Simulation summary

[r²SCAN+rVV10] triclinic CuF12Pt2 [P-1]: μ_0M_s = 0.20 T, Fermi-level spin polarization = -100 %